r²SCAN gives SrCu<sub>2</sub>O<sub>3</sub> (space group #65) a wavenumber shift per unit pressure of the highest-lying mode of 3.9 cm-1/GPa, a −d ln ω<sub>max</sub>/d ln V of 0.58, a γ<sub>min</sub> for phonon modes with ω ≥ 50 cm-1 of -0.5 and an elastic bulk modulus of 90 GPa.
r2SCAN+rVV10 gives Sr<sub>2</sub>Bi<sub>2</sub>O<sub>2</sub>Te<sub>3</sub> (space group #12) a wavenumber shift per unit pressure of the highest-lying mode of 3.6 cm-1/GPa, a −d ln ω<sub>max</sub>/d ln V of 0.26, a γ<sub>min</sub> for phonon modes with ω ≥ 50 cm-1 of 0.26 and an elastic bulk modulus of 36 GPa.
r²SCAN predicts that chalcopyrite CdSiAs2 (space group I-42d) has a wavenumber shift per unit pressure of the highest-lying mode of 6.9 cm-1/GPa, a −d ln ω<sub>max</sub>/d ln V of 1.22, a γ<sub>min</sub> for phonon modes with ω ≥ 50 cm-1 of -1.9 and an elastic bulk modulus of 68 GPa.
r²SCAN gives TiGeSi (space group Cmcm) a wavenumber shift per unit pressure of the highest-lying mode of 3.9 cm-1/GPa, a −d ln ω<sub>max</sub>/d ln V of 1.37, a γ<sub>min</sub> for phonon modes with ω ≥ 50 cm-1 of 1.08 and an elastic bulk modulus of 119 GPa.
r²SCAN gives rhombohedral tetraaluminium tricarbide a wavenumber shift per unit pressure of the highest-lying mode of 5.9 cm-1/GPa, a −d ln ω<sub>max</sub>/d ln V of 1.14, a γ<sub>min</sub> for phonon modes with ω ≥ 50 cm-1 of -0.07 and an elastic bulk modulus of 171 GPa. As measured, it has a bulk modulus of 233 GPa.
r2SCAN+rVV10 predicts that W<sub>2</sub>MoSe<sub>2</sub>S<sub>4</sub> (space group #187) has a wavenumber shift per unit pressure of the highest-lying mode of 3.7 cm-1/GPa, a −d ln ω<sub>max</sub>/d ln V of 0.31, a γ<sub>min</sub> for phonon modes with ω ≥ 50 cm-1 of 0.16 and an elastic bulk modulus of 36 GPa.
r²SCAN predicts that YGa6 (space group P4/nbm) has a wavenumber shift per unit pressure of the highest-lying mode of 3.2 cm-1/GPa, a −d ln ω<sub>max</sub>/d ln V of 0.84, a γ<sub>min</sub> for phonon modes with ω ≥ 50 cm-1 of 0.8 and an elastic bulk modulus of 69 GPa.
r²SCAN predicts that clinoenstatite (magnesium metasilicate) (space group #14) has a wavenumber shift per unit pressure of the highest-lying mode of 6.2 cm-1/GPa, a −d ln ω<sub>max</sub>/d ln V of 0.61 and an elastic bulk modulus of 113 GPa. In the lab, MgSiO3 (P21/c) shows a bulk modulus of 111 GPa (clinoenstatite, 300 K).
r²SCAN gives SrAu<sub>2</sub>O<sub>4</sub> (space group #88) a wavenumber shift per unit pressure of the highest-lying mode of 3.6 cm-1/GPa, a −d ln ω<sub>max</sub>/d ln V of 0.60, a γ<sub>min</sub> for phonon modes with ω ≥ 50 cm-1 of 0.4 and an elastic bulk modulus of 105 GPa.
r2SCAN+rVV10 gives Hg<sub>2</sub>Cd<sub>2</sub>ZnSe<sub>5</sub> (space group #119) a wavenumber shift per unit pressure of the highest-lying mode of 4.4 cm-1/GPa, a −d ln ω<sub>max</sub>/d ln V of 1.19, a γ<sub>min</sub> for phonon modes with ω ≥ 50 cm-1 of -1.3 and an elastic bulk modulus of 56 GPa.
r²SCAN predicts that ErTi2Ga4 (space group I4/mmm) has a wavenumber shift per unit pressure of the highest-lying mode of 5.1 cm-1/GPa, a −d ln ω<sub>max</sub>/d ln V of 1.87, a γ<sub>min</sub> for phonon modes with ω ≥ 50 cm-1 of 1.16 and an elastic bulk modulus of 104 GPa.
r²SCAN gives KLaO<sub>2</sub> (space group #166) a wavenumber shift per unit pressure of the highest-lying mode of 4.6 cm-1/GPa, a −d ln ω<sub>max</sub>/d ln V of 0.74, a γ<sub>min</sub> for phonon modes with ω ≥ 50 cm-1 of 0.43 and an elastic bulk modulus of 68 GPa.
r²SCAN gives Zr<sub>3</sub>O (space group #182) a wavenumber shift per unit pressure of the highest-lying mode of 5.9 cm-1/GPa, a −d ln ω<sub>max</sub>/d ln V of 1.96, a γ<sub>min</sub> for phonon modes with ω ≥ 50 cm-1 of 0.75 and an elastic bulk modulus of 141 GPa.
r²SCAN predicts that Sc<sub>3</sub>AlN<sub>2</sub> (space group #194) has a wavenumber shift per unit pressure of the highest-lying mode of 4.5 cm-1/GPa, a −d ln ω<sub>max</sub>/d ln V of 1.07, a γ<sub>min</sub> for phonon modes with ω ≥ 50 cm-1 of 0.99 and an elastic bulk modulus of 134 GPa.
r²SCAN predicts that RhZn (space group #221) has a wavenumber shift per unit pressure of the highest-lying mode of 2.6 cm-1/GPa, a −d ln ω<sub>max</sub>/d ln V of 2.23, a γ<sub>min</sub> for phonon modes with ω ≥ 50 cm-1 of 2.23 and an elastic bulk modulus of 195 GPa.
r²SCAN predicts that sulvanite copper niobium sulfide (space group #215) has a wavenumber shift per unit pressure of the highest-lying mode of 1.2 cm-1/GPa, a −d ln ω<sub>max</sub>/d ln V of 0.12, a γ<sub>min</sub> for phonon modes with ω ≥ 50 cm-1 of -0.03 and an elastic bulk modulus of 43 GPa.